Relaxed structures from a DFT study of Zn on Nb's site at the 1/2⟨111⟩ edge dislocation in Nb (Im-3m)

They can include metastable forms and reference structures, such as a clean host or a free molecule. Learned potentials proposed many of the starting structures, and made any amorphous part.

The defect in the dipole's cell (Nb413Zn), relaxed in PBEsol with the first 234 atoms held:
414
Lattice="32.6508 0 0 0.5205 27.8185 -2.6723 0 0 8.0168" pbc="T T T"
Nb 6.192 17.789 -1.361
Nb 11.879 22.409 -1.353
Nb 14.924 26.809 -1.356
Nb 11.954 26.943 -1.353
Nb 9.033 27.004 -1.351
Nb 8.995 17.804 -1.336
Nb 11.789 17.762 -1.32
Nb 6.155 22.422 -1.344
Nb 9.017 22.437 -1.348
Nb 3.171 26.859 -1.346
Nb 6.121 26.969 -1.348
Nb 3.302 5.685 -0.053
Nb 6.39 5.885 -0.086
Nb 18.482 0.978 -0.004
Nb 0.581 1.146 -0.026
Nb 15.481 1.141 0.003
Nb 3.584 1.307 -0.032
Nb 12.477 1.31 0.004
Nb 6.557 1.438 -0.029
Nb 9.505 1.443 -0.002
Nb 21.5 5.403 -0.008
Nb 24.36 5.384 -0.013
Nb 27.224 5.407 -0.016
Nb 18.624 5.462 0.002
Nb 30.104 5.469 -0.021
Nb 0.351 5.561 -0.037
Nb 15.724 5.557 0.021
Nb 12.765 5.692 0.037
Nb 16.091 10.279 -0.03
Nb 32.67 10.267 0.012
Nb 2.693 10.448 0
Nb 13.425 10.468 -0.014
Nb 5.356 10.669 -0.003
Nb 10.761 10.688 -0.009
Nb 8.059 10.792 -0.005
Nb 13.566 15.306 0.016
Nb 5.293 15.411 -0.029
Nb 10.831 15.423 0.014
Nb 8.061 15.461 -0.008
Nb 5.227 20.105 -0.019
Nb 8.063 20.132 -0.009
Nb 10.899 20.116 -0.001
Nb 13.72 20.061 -0.001
Nb 13.863 24.626 -0.031
Nb 5.172 24.683 -0.001
Nb 8.065 24.728 -0.011
Nb 10.952 24.707 -0.021
Nb 9.659 5.895 0.06
Nb 4.67 8.166 1.25
Nb 7.227 8.385 1.241
Nb 20.5 3.145 1.339
Nb 23.394 3.094 1.328
Nb 26.281 3.11 1.319
Nb 17.57 3.249 1.349
Nb 29.187 3.184 1.31
Nb 32.135 3.3 1.299
Nb 2.482 3.455 1.286
Nb 5.515 3.633 1.29
Nb 8.533 3.694 1.328
Nb 20.587 7.726 1.312
Nb 23.418 7.691 1.316
Nb 26.255 7.699 1.328
Nb 29.085 7.746 1.334
Nb 17.778 7.8 1.318
Nb 31.895 7.833 1.331
Nb 15.009 7.916 1.344
Nb 2.006 7.959 1.305
Nb 15.299 12.77 1.318
Nb 4.395 12.996 1.317
Nb 12.624 12.958 1.338
Nb 7.131 13.103 1.322
Nb 9.905 13.091 1.343
Nb 4.333 17.747 1.3
Nb 7.125 17.8 1.319
Nb 9.928 17.796 1.343
Nb 4.239 22.39 1.33
Nb 7.11 22.431 1.327
Nb 9.97 22.432 1.323
Nb 12.837 22.391 1.317
Nb 1.178 26.762 1.334
Nb 15.924 26.755 1.314
Nb 4.16 26.903 1.324
Nb 12.938 26.906 1.319
Nb 7.095 26.991 1.324
Nb 10.002 26.994 1.32
Nb 14.587 3.4 1.363
Nb 11.556 3.588 1.361
Nb 12.324 8.103 1.392
Nb 9.76 8.363 1.449
Nb 12.713 17.734 1.354
Nb 1.583 1.199 2.643
Nb 4.579 1.356 2.639
Nb 7.54 1.46 2.65
Nb 31.067 5.497 2.647
Nb 1.327 5.598 2.631
Nb 4.307 5.744 2.611
Nb 7.445 5.911 2.619
Nb 16.988 10.227 2.637
Nb 3.465 15.334 2.638
Nb 6.213 15.436 2.649
Nb 14.843 24.587 2.638
Nb 11.918 24.685 2.648
Nb 31.23 1.042 2.654
Nb 16.484 1.085 2.673
Nb 13.477 1.254 2.675
Nb 10.491 1.409 2.674
Nb 19.585 5.438 2.669
Nb 22.454 5.392 2.662
Nb 25.314 5.388 2.658
Nb 28.182 5.424 2.655
Nb 16.697 5.521 2.687
Nb 13.761 5.641 2.702
Nb 10.708 5.841 2.738
Nb 0.913 10.322 2.68
Nb 14.311 10.4 2.653
Nb 3.578 10.52 2.668
Nb 11.655 10.622 2.663
Nb 6.257 10.727 2.669
Nb 8.96 10.781 2.669
Nb 14.467 15.253 2.684
Nb 11.748 15.392 2.689
Nb 8.987 15.458 2.673
Nb 6.172 20.118 2.656
Nb 9.008 20.131 2.667
Nb 11.842 20.102 2.672
Nb 3.228 24.626 2.676
Nb 6.139 24.705 2.668
Nb 9.026 24.729 2.659
Nb 5.519 8.267 3.889
Nb 21.468 3.121 4.008
Nb 24.356 3.092 3.997
Nb 27.246 3.13 3.988
Nb 18.552 3.208 4.018
Nb 30.165 3.218 3.98
Nb 0.478 3.348 3.967
Nb 15.587 3.345 4.031
Nb 3.492 3.516 3.958
Nb 12.568 3.525 4.036
Nb 6.523 3.672 3.973
Nb 9.539 3.677 4.014
Nb 21.529 7.71 3.985
Nb 24.364 7.689 3.992
Nb 27.2 7.711 4.003
Nb 18.711 7.77 3.987
Nb 30.025 7.771 4.008
Nb 0.172 7.871 3.996
Nb 15.926 7.873 4.006
Nb 2.905 8.016 3.965
Nb 13.208 8.029 4.043
Nb 8.07 8.384 3.988
Nb 2.602 12.876 4
Nb 13.518 12.897 4.004
Nb 5.299 13.046 3.986
Nb 8.057 13.111 4.001
Nb 10.819 13.059 4.019
Nb 13.632 17.699 4.026
Nb 5.261 17.772 3.977
Nb 8.06 17.805 4
Nb 10.86 17.782 4.021
Nb 5.198 22.408 4.001
Nb 8.063 22.436 3.999
Nb 10.923 22.423 3.994
Nb 13.797 22.369 3.985
Nb 2.176 26.812 4.002
Nb 5.144 26.94 3.997
Nb 13.928 26.86 3.991
Nb 8.065 27.003 3.995
Nb 10.976 26.972 3.992
Nb 10.613 8.295 4.126
Nb 17.484 1.03 5.343
Nb 32.231 1.093 5.322
Nb 14.479 1.197 5.348
Nb 2.585 1.254 5.315
Nb 5.571 1.402 5.312
Nb 11.483 1.362 5.349
Nb 8.523 1.462 5.334
Nb 20.543 5.418 5.339
Nb 23.407 5.386 5.333
Nb 26.268 5.395 5.329
Nb 29.142 5.445 5.326
Nb 32.032 5.528 5.313
Nb 2.31 5.639 5.299
Nb 5.342 5.82 5.266
Nb 17.893 10.18 5.306
Nb 15.199 10.337 5.321
Nb 1.804 10.383 5.349
Nb 12.541 10.544 5.335
Nb 4.464 10.599 5.34
Nb 9.86 10.743 5.339
Nb 7.158 10.771 5.339
Nb 4.376 15.377 5.312
Nb 7.136 15.454 5.328
Nb 4.285 20.088 5.324
Nb 7.117 20.128 5.332
Nb 9.954 20.126 5.343
Nb 12.782 20.083 5.344
Nb 4.203 24.656 5.346
Nb 7.102 24.72 5.337
Nb 9.988 24.722 5.328
Nb 12.888 24.658 5.317
Nb 17.661 5.49 5.352
Nb 14.746 5.596 5.37
Nb 11.752 5.76 5.393
Nb 8.58 5.912 5.356
Nb 9.91 15.445 5.353
Nb 12.66 15.353 5.362
Nb 31.147 3.257 6.648
Nb 1.477 3.4 6.634
Nb 4.504 3.579 6.631
Nb 3.794 8.084 6.621
Nb 6.368 8.347 6.551
Nb 22.432 3.104 6.676
Nb 25.318 3.097 6.667
Nb 19.529 3.174 6.687
Nb 28.215 3.155 6.657
Nb 16.581 3.294 6.699
Nb 13.58 3.459 6.709
Nb 10.547 3.64 6.699
Nb 7.53 3.692 6.659
Nb 19.647 7.746 6.658
Nb 22.473 7.699 6.658
Nb 25.31 7.691 6.669
Nb 28.143 7.726 6.677
Nb 16.848 7.834 6.669
Nb 30.961 7.8 6.679
Nb 1.093 7.912 6.66
Nb 14.101 7.968 6.701
Nb 8.903 8.386 6.742
Nb 14.409 12.833 6.669
Nb 3.497 12.938 6.667
Nb 11.725 13.014 6.689
Nb 6.211 13.083 6.66
Nb 8.982 13.107 6.681
Nb 11.458 8.194 6.768
Nb 22.614 17.143 -1.355
Nb 27.973 17.204 -1.352
Nb 30.643 17.412 -1.364
Nb 0.675 17.583 -1.376
Nb 3.411 17.714 -1.376
Nb 23.728 21.885 -1.393
Nb 20.604 22.098 -1.388
Nb 17.647 22.238 -1.374
Nb 14.756 22.339 -1.362
Nb 23.896 26.347 -1.361
Nb 20.93 26.484 -1.371
Nb 17.925 26.649 -1.364
Nb 25.293 17.043 -1.349
Nb 19.933 17.327 -1.344
Nb 17.261 17.507 -1.329
Nb 14.551 17.656 -1.32
Nb 27.01 21.932 -1.289
Nb 30.101 22.159 -1.318
Nb 33.045 22.285 -1.333
Nb 3.279 22.37 -1.342
Nb 26.834 26.374 -1.335
Nb 29.809 26.542 -1.326
Nb 32.82 26.71 -1.335
Nb 24.423 19.422 -0.064
Nb 21.89 19.607 -0.1
Nb 19.816 24.333 -0.055
Nb 24.359 0.807 -0.013
Nb 21.448 0.855 -0.01
Nb 27.266 0.859 -0.015
Nb 30.227 0.989 -0.017
Nb 21.572 10.049 -0.035
Nb 24.369 10.017 -0.017
Nb 27.169 10.045 0.005
Nb 18.805 10.141 -0.038
Nb 29.945 10.127 0.015
Nb 24.378 14.729 -0.014
Nb 27.141 14.744 -0.013
Nb 21.628 14.792 -0.025
Nb 29.84 14.923 -0.014
Nb 18.943 14.961 -0.009
Nb 16.264 15.138 0.003
Nb 32.517 15.106 -0.026
Nb 2.559 15.284 -0.033
Nb 19.248 19.819 -0.044
Nb 29.552 19.777 0.026
Nb 32.278 19.939 -0.02
Nb 2.408 20.039 -0.026
Nb 16.51 19.955 -0.008
Nb 22.854 24.144 -0.04
Nb 25.862 24.094 0.001
Nb 28.894 24.258 0.023
Nb 16.812 24.499 -0.044
Nb 31.922 24.454 0.02
Nb 2.248 24.593 0.005
Nb 26.951 19.528 0.187
Nb 23.446 12.377 1.313
Nb 26.217 12.381 1.338
Nb 20.692 12.453 1.304
Nb 28.971 12.473 1.346
Nb 17.981 12.595 1.306
Nb 31.681 12.628 1.341
Nb 1.71 12.812 1.333
Nb 23.48 17.093 1.332
Nb 26.189 17.083 1.317
Nb 20.825 17.263 1.33
Nb 28.874 17.283 1.317
Nb 18.153 17.446 1.337
Nb 31.539 17.473 1.302
Nb 1.581 17.631 1.295
Nb 24.862 21.822 1.344
Nb 21.62 22.041 1.265
Nb 18.625 22.2 1.284
Nb 31.104 22.213 1.349
Nb 1.356 22.318 1.337
Nb 15.716 22.306 1.305
Nb 24.878 26.333 1.321
Nb 21.93 26.426 1.301
Nb 27.816 26.424 1.343
Nb 18.931 26.592 1.306
Nb 30.812 26.599 1.343
Nb 15.457 17.61 1.352
Nb 28.109 22.036 1.384
Nb 22.727 19.561 2.528
Nb 22.501 10.033 2.642
Nb 19.724 10.107 2.633
Nb 0.758 15.168 2.643
Nb 20.132 19.767 2.624
Nb 3.347 20.066 2.648
Nb 23.861 24.087 2.629
Nb 20.821 24.271 2.617
Nb 17.804 24.451 2.623
Nb 22.423 0.828 2.663
Nb 25.325 0.815 2.658
Nb 19.478 0.933 2.665
Nb 28.246 0.896 2.66
Nb 25.302 10.022 2.664
Nb 28.098 10.066 2.682
Nb 30.857 10.173 2.688
Nb 25.295 14.728 2.663
Nb 22.543 14.771 2.651
Nb 28.037 14.822 2.668
Nb 19.837 14.903 2.659
Nb 30.73 14.986 2.654
Nb 17.158 15.079 2.671
Zn 25.292 19.308 2.687
Nb 30.472 19.845 2.678
Nb 17.444 19.914 2.656
Nb 0.537 19.972 2.652
Nb 14.653 20.028 2.67
Nb 26.864 24.113 2.696
Nb 29.914 24.335 2.699
Nb 32.924 24.509 2.688
Nb 27.848 19.641 2.765
Nb 22.605 21.98 3.935
Nb 21.605 12.419 3.976
Nb 24.37 12.366 3.99
Nb 27.138 12.405 4.013
Nb 18.881 12.542 3.976
Nb 29.879 12.519 4.016
Nb 16.194 12.712 3.986
Nb 32.576 12.689 4.011
Nb 24.398 17.051 3.996
Nb 27.1 17.143 3.98
Nb 21.706 17.206 3.996
Nb 29.751 17.349 3.982
Nb 19.04 17.39 4.009
Nb 32.433 17.528 3.975
Nb 16.365 17.56 4.019
Nb 2.495 17.676 3.966
Nb 25.919 21.82 4.022
Nb 29.106 22.114 4.042
Nb 19.594 22.159 3.959
Nb 2.32 22.344 4.006
Nb 16.683 22.276 3.972
Nb 32.075 22.253 4.025
Nb 25.851 26.34 4.002
Nb 22.918 26.381 3.977
Nb 19.933 26.539 3.976
Nb 28.806 26.477 4.018
Nb 16.921 26.705 3.982
Nb 31.814 26.654 4.012
Nb 23.62 19.474 5.132
Nb 23.393 0.81 5.335
Nb 26.293 0.829 5.329
Nb 20.465 0.891 5.336
Nb 29.232 0.939 5.33
Nb 23.432 10.024 5.32
Nb 26.235 10.027 5.342
Nb 20.642 10.072 5.307
Nb 23.444 14.711 5.336
Nb 26.214 14.745 5.337
Nb 20.731 14.848 5.326
Nb 28.947 14.854 5.338
Nb 18.048 15.018 5.339
Nb 31.622 15.048 5.322
Nb 1.657 15.227 5.313
Nb 21.038 19.692 5.265
Nb 18.341 19.876 5.324
Nb 31.356 19.891 5.345
Nb 1.475 20.008 5.318
Nb 15.585 19.994 5.34
Nb 24.868 24.078 5.327
Nb 21.839 24.198 5.297
Nb 18.807 24.393 5.293
Nb 15.823 24.547 5.307
Nb 29.022 10.093 5.358
Nb 31.767 10.217 5.359
Nb 15.368 15.199 5.352
Nb 26.133 19.431 5.443
Nb 28.666 19.705 5.381
Nb 27.881 24.192 5.365
Nb 30.918 24.398 5.371
Nb 1.262 24.553 5.355
Nb 19.784 12.495 6.648
Nb 22.524 12.388 6.652
Nb 25.294 12.366 6.673
Nb 28.057 12.429 6.689
Nb 30.783 12.571 6.688
Nb 0.819 12.749 6.681
Nb 17.086 12.652 6.655

The defect in the dipole's cell (Nb413Zn), relaxed in PBEsol with the first 234 atoms held:
414
Lattice="32.6508 0 0 0.5205 27.8185 -2.6723 0 0 8.0168" pbc="T T T"
Nb 3.41 17.716 -1.375
Nb 6.192 17.789 -1.361
Nb 11.879 22.409 -1.353
Nb 14.924 26.809 -1.356
Nb 11.954 26.943 -1.353
Nb 9.033 27.004 -1.351
Nb 8.995 17.804 -1.336
Nb 11.789 17.762 -1.32
Nb 3.279 22.367 -1.34
Nb 6.155 22.422 -1.344
Nb 9.017 22.437 -1.348
Nb 32.827 26.71 -1.335
Nb 3.171 26.859 -1.346
Nb 6.121 26.969 -1.348
Nb 3.302 5.685 -0.053
Nb 6.39 5.885 -0.086
Nb 30.233 0.993 -0.014
Nb 0.581 1.146 -0.026
Nb 15.481 1.141 0.003
Nb 3.584 1.307 -0.032
Nb 12.477 1.31 0.004
Nb 6.557 1.438 -0.029
Nb 9.505 1.443 -0.002
Nb 21.5 5.403 -0.008
Nb 24.36 5.384 -0.013
Nb 27.224 5.407 -0.016
Nb 18.624 5.462 0.002
Nb 30.104 5.469 -0.021
Nb 0.351 5.561 -0.037
Nb 15.724 5.557 0.021
Nb 12.765 5.692 0.037
Nb 16.091 10.279 -0.03
Nb 32.67 10.267 0.012
Nb 2.693 10.448 0
Nb 13.425 10.468 -0.014
Nb 5.356 10.669 -0.003
Nb 10.761 10.688 -0.009
Nb 8.059 10.792 -0.005
Nb 2.559 15.285 -0.034
Nb 5.293 15.411 -0.029
Nb 10.831 15.423 0.014
Nb 8.061 15.461 -0.008
Nb 2.405 20.04 -0.023
Nb 5.227 20.105 -0.019
Nb 8.063 20.132 -0.009
Nb 10.899 20.116 -0.001
Nb 2.25 24.59 0.007
Nb 5.172 24.683 -0.001
Nb 8.065 24.728 -0.011
Nb 10.952 24.707 -0.021
Nb 9.659 5.895 0.06
Nb 4.67 8.166 1.25
Nb 7.227 8.385 1.241
Nb 20.5 3.145 1.339
Nb 23.394 3.094 1.328
Nb 26.281 3.11 1.319
Nb 17.57 3.249 1.349
Nb 29.187 3.184 1.31
Nb 32.135 3.3 1.299
Nb 2.482 3.455 1.286
Nb 5.515 3.633 1.29
Nb 8.533 3.694 1.328
Nb 20.587 7.726 1.312
Nb 23.418 7.691 1.316
Nb 26.255 7.699 1.328
Nb 29.085 7.746 1.334
Nb 17.778 7.8 1.318
Nb 31.895 7.833 1.331
Nb 15.009 7.916 1.344
Nb 2.006 7.959 1.305
Nb 1.711 12.812 1.332
Nb 4.395 12.996 1.317
Nb 12.624 12.958 1.338
Nb 7.131 13.103 1.322
Nb 9.905 13.091 1.343
Nb 4.333 17.747 1.3
Nb 7.125 17.8 1.319
Nb 9.928 17.796 1.343
Nb 4.239 22.39 1.33
Nb 7.11 22.431 1.327
Nb 9.97 22.432 1.323
Nb 1.178 26.762 1.334
Nb 4.16 26.903 1.324
Nb 12.938 26.906 1.319
Nb 7.095 26.991 1.324
Nb 10.002 26.994 1.32
Nb 14.587 3.4 1.363
Nb 11.556 3.588 1.361
Nb 12.324 8.103 1.392
Nb 9.76 8.363 1.449
Nb 1.583 1.199 2.643
Nb 4.579 1.356 2.639
Nb 7.54 1.46 2.65
Nb 31.067 5.497 2.647
Nb 1.327 5.598 2.631
Nb 4.307 5.744 2.611
Nb 7.445 5.911 2.619
Nb 3.465 15.334 2.638
Nb 6.213 15.436 2.649
Nb 3.344 20.066 2.65
Nb 11.918 24.685 2.648
Nb 31.23 1.042 2.654
Nb 16.484 1.085 2.673
Nb 13.477 1.254 2.675
Nb 10.491 1.409 2.674
Nb 19.585 5.438 2.669
Nb 22.454 5.392 2.662
Nb 25.314 5.388 2.658
Nb 28.182 5.424 2.655
Nb 16.697 5.521 2.687
Nb 13.761 5.641 2.702
Nb 10.708 5.841 2.738
Nb 30.86 10.171 2.688
Nb 0.913 10.322 2.68
Nb 14.311 10.4 2.653
Nb 3.578 10.52 2.668
Nb 11.655 10.622 2.663
Nb 6.257 10.727 2.669
Nb 8.96 10.781 2.669
Nb 11.748 15.392 2.689
Nb 8.987 15.458 2.673
Nb 6.172 20.118 2.656
Nb 9.008 20.131 2.667
Nb 11.842 20.102 2.672
Nb 3.228 24.626 2.676
Nb 6.139 24.705 2.668
Nb 9.026 24.729 2.659
Nb 5.519 8.267 3.889
Nb 21.468 3.121 4.008
Nb 24.356 3.092 3.997
Nb 27.246 3.13 3.988
Nb 18.552 3.208 4.018
Nb 30.165 3.218 3.98
Nb 0.478 3.348 3.967
Nb 15.587 3.345 4.031
Nb 3.492 3.516 3.958
Nb 12.568 3.525 4.036
Nb 6.523 3.672 3.973
Nb 9.539 3.677 4.014
Nb 21.529 7.71 3.985
Nb 24.364 7.689 3.992
Nb 27.2 7.711 4.003
Nb 18.711 7.77 3.987
Nb 30.025 7.771 4.008
Nb 0.172 7.871 3.996
Nb 15.926 7.873 4.006
Nb 2.905 8.016 3.965
Nb 13.208 8.029 4.043
Nb 8.07 8.384 3.988
Nb 2.602 12.876 4
Nb 13.518 12.897 4.004
Nb 5.299 13.046 3.986
Nb 8.057 13.111 4.001
Nb 10.819 13.059 4.019
Nb 2.492 17.678 3.969
Nb 5.261 17.772 3.977
Nb 8.06 17.805 4
Nb 10.86 17.782 4.021
Nb 2.317 22.342 4.008
Nb 5.198 22.408 4.001
Nb 8.063 22.436 3.999
Nb 10.923 22.423 3.994
Nb 2.176 26.812 4.002
Nb 5.144 26.94 3.997
Nb 13.928 26.86 3.991
Nb 8.065 27.003 3.995
Nb 10.976 26.972 3.992
Nb 10.613 8.295 4.126
Nb 29.24 0.946 5.333
Nb 32.231 1.093 5.322
Nb 14.479 1.197 5.348
Nb 2.585 1.254 5.315
Nb 5.571 1.402 5.312
Nb 11.483 1.362 5.349
Nb 8.523 1.462 5.334
Nb 20.543 5.418 5.339
Nb 23.407 5.386 5.333
Nb 26.268 5.395 5.329
Nb 29.142 5.445 5.326
Nb 32.032 5.528 5.313
Nb 2.31 5.639 5.299
Nb 5.342 5.82 5.266
Nb 15.199 10.337 5.321
Nb 1.804 10.383 5.349
Nb 12.541 10.544 5.335
Nb 4.464 10.599 5.34
Nb 9.86 10.743 5.339
Nb 7.158 10.771 5.339
Nb 1.658 15.23 5.313
Nb 4.376 15.377 5.312
Nb 7.136 15.454 5.328
Nb 4.285 20.088 5.324
Nb 7.117 20.128 5.332
Nb 9.954 20.126 5.343
Nb 4.203 24.656 5.346
Nb 7.102 24.72 5.337
Nb 9.988 24.722 5.328
Nb 12.888 24.658 5.317
Nb 17.661 5.49 5.352
Nb 14.746 5.596 5.37
Nb 11.752 5.76 5.393
Nb 8.58 5.912 5.356
Nb 31.768 10.217 5.36
Nb 9.91 15.445 5.353
Nb 12.66 15.353 5.362
Nb 1.266 24.55 5.356
Nb 31.147 3.257 6.648
Nb 1.477 3.4 6.634
Nb 4.504 3.579 6.631
Nb 3.794 8.084 6.621
Nb 6.368 8.347 6.551
Nb 22.432 3.104 6.676
Nb 25.318 3.097 6.667
Nb 19.529 3.174 6.687
Nb 28.215 3.155 6.657
Nb 16.581 3.294 6.699
Nb 13.58 3.459 6.709
Nb 10.547 3.64 6.699
Nb 7.53 3.692 6.659
Nb 19.647 7.746 6.658
Nb 22.473 7.699 6.658
Nb 25.31 7.691 6.669
Nb 28.143 7.726 6.677
Nb 16.848 7.834 6.669
Nb 30.961 7.8 6.679
Nb 1.093 7.912 6.66
Nb 14.101 7.968 6.701
Nb 8.903 8.386 6.742
Nb 0.82 12.751 6.68
Nb 3.497 12.938 6.667
Nb 11.725 13.014 6.689
Nb 6.211 13.083 6.66
Nb 8.982 13.107 6.681
Nb 11.458 8.194 6.768
Nb 22.576 17.102 -1.353
Nb 25.287 17.083 -1.367
Nb 27.948 17.238 -1.362
Nb 19.896 17.309 -1.352
Nb 30.622 17.419 -1.366
Nb 0.667 17.585 -1.377
Nb 23.873 21.831 -1.384
Nb 20.644 22.063 -1.414
Nb 17.657 22.245 -1.378
Nb 14.757 22.348 -1.363
Nb 20.942 26.45 -1.359
Nb 17.941 26.639 -1.362
Nb 17.235 17.498 -1.331
Nb 14.543 17.655 -1.319
Nb 27.124 22.011 -1.288
Nb 30.129 22.169 -1.311
Nb 33.045 22.274 -1.331
Nb 23.886 26.338 -1.339
Nb 26.831 26.407 -1.317
Nb 29.821 26.556 -1.324
Nb 21.827 19.555 -0.221
Nb 19.22 19.806 -0.057
Nb 21.441 0.845 0
Nb 24.345 0.807 -0.005
Nb 27.264 0.871 -0.008
Nb 18.489 0.971 -0.002
Nb 21.575 10.049 -0.038
Nb 24.373 10.017 -0.02
Nb 27.172 10.045 0.001
Nb 18.806 10.135 -0.041
Nb 29.944 10.133 0.013
Nb 24.378 14.731 -0.024
Nb 21.621 14.759 -0.024
Nb 27.133 14.778 -0.01
Nb 18.927 14.945 -0.017
Nb 29.825 14.938 -0.021
Nb 16.254 15.129 0.001
Nb 32.508 15.114 -0.028
Nb 13.564 15.304 0.015
Nb 24.36 19.428 0.006
Nb 29.526 19.788 0.016
Nb 32.261 19.927 -0.019
Nb 16.493 19.966 -0.008
Nb 13.716 20.061 0.002
Nb 22.892 24.109 -0.024
Nb 25.899 24.129 0.017
Nb 19.86 24.291 -0.047
Nb 28.935 24.3 0.032
Nb 16.834 24.493 -0.044
Nb 31.942 24.46 0.02
Nb 13.865 24.629 -0.03
Nb 26.895 19.573 0.076
Nb 20.697 12.44 1.294
Nb 23.455 12.37 1.306
Nb 26.225 12.383 1.328
Nb 28.972 12.481 1.337
Nb 17.979 12.587 1.302
Nb 31.68 12.634 1.338
Nb 15.3 12.768 1.317
Nb 23.471 17.052 1.311
Nb 26.152 17.128 1.321
Nb 20.797 17.227 1.316
Nb 28.839 17.3 1.314
Nb 18.129 17.438 1.334
Nb 31.515 17.481 1.301
Nb 1.574 17.633 1.296
Nb 21.737 21.957 1.259
Nb 18.657 22.189 1.289
Nb 31.111 22.206 1.347
Nb 1.357 22.31 1.337
Nb 15.718 22.317 1.305
Nb 12.837 22.394 1.318
Nb 24.868 26.342 1.344
Nb 21.928 26.395 1.318
Nb 18.944 26.579 1.308
Nb 30.827 26.609 1.345
Nb 15.932 26.755 1.314
Nb 15.449 17.607 1.35
Nb 12.711 17.732 1.355
Nb 25.015 21.877 1.358
Nb 28.147 22.069 1.363
Nb 27.828 26.457 1.355
Nb 22.643 19.447 2.524
Nb 22.508 10.03 2.64
Nb 19.726 10.1 2.63
Nb 16.99 10.227 2.637
Nb 25.313 14.707 2.643
Nb 22.544 14.755 2.642
Nb 19.818 14.873 2.646
Nb 30.721 14.996 2.649
Nb 0.754 15.175 2.643
Nb 20.108 19.736 2.605
Nb 17.414 19.919 2.642
Nb 20.871 24.22 2.629
Nb 17.836 24.435 2.622
Nb 14.847 24.591 2.637
Nb 22.412 0.824 2.671
Nb 25.313 0.819 2.667
Nb 19.481 0.923 2.669
Nb 28.248 0.908 2.664
Nb 25.309 10.023 2.66
Nb 28.103 10.067 2.679
Nb 28.033 14.83 2.658
Nb 17.148 15.071 2.668
Nb 14.465 15.249 2.683
Nb 27.736 19.662 2.727
Nb 30.43 19.848 2.666
Nb 0.535 19.968 2.652
Nb 14.647 20.033 2.673
Nb 23.886 24.081 2.667
Nb 26.914 24.176 2.697
Nb 29.945 24.358 2.7
Nb 32.933 24.509 2.686
Nb 25.153 19.465 2.843
Nb 19.649 22.143 3.946
Nb 21.613 12.414 3.968
Nb 24.378 12.366 3.989
Nb 27.145 12.412 4.005
Nb 18.88 12.533 3.971
Nb 29.879 12.526 4.012
Nb 16.191 12.707 3.984
Nb 32.573 12.694 4.009
Nb 24.366 17.05 3.985
Nb 21.669 17.164 3.999
Nb 27.061 17.185 3.986
Nb 19.022 17.374 4.002
Nb 29.732 17.364 3.978
Nb 32.412 17.534 3.971
Nb 16.342 17.554 4.014
Nb 13.626 17.697 4.028
Nb 22.822 21.832 3.956
Nb 29.161 22.13 4.031
Nb 32.078 22.244 4.018
Nb 16.685 22.285 3.964
Nb 13.793 22.372 3.986
Nb 22.913 26.353 3.997
Nb 25.845 26.368 4.024
Nb 19.95 26.508 3.982
Nb 28.823 26.507 4.025
Nb 16.937 26.696 3.985
Nb 31.83 26.663 4.014
Nb 26.143 21.963 4.052
Nb 20.926 19.67 5.221
Nb 23.379 0.81 5.342
Nb 26.286 0.84 5.339
Nb 20.465 0.88 5.344
Nb 17.491 1.026 5.345
Nb 23.44 10.024 5.318
Nb 26.241 10.031 5.34
Nb 20.648 10.071 5.304
Nb 17.896 10.182 5.305
Nb 23.462 14.735 5.315
Nb 20.727 14.839 5.314
Nb 26.216 14.761 5.329
Nb 28.929 14.883 5.327
Nb 18.039 15.008 5.334
Nb 31.612 15.056 5.32
Zn 23.479 19.32 5.278
Nb 18.297 19.874 5.309
Nb 31.326 19.886 5.333
Nb 1.47 20.004 5.322
Nb 15.583 19.999 5.338
Nb 12.778 20.085 5.346
Nb 21.891 24.135 5.297
Nb 18.838 24.371 5.294
Nb 15.833 24.547 5.305
Nb 29.024 10.1 5.355
Nb 15.363 15.192 5.351
Nb 28.64 19.737 5.365
Nb 24.894 24.083 5.364
Nb 27.93 24.242 5.377
Nb 30.948 24.415 5.371
Nb 26.048 19.54 5.458
Nb 22.532 12.387 6.642
Nb 19.785 12.486 6.639
Nb 25.302 12.375 6.666
Nb 28.061 12.442 6.679
Nb 17.085 12.646 6.651
Nb 30.781 12.578 6.684
Nb 14.41 12.832 6.668
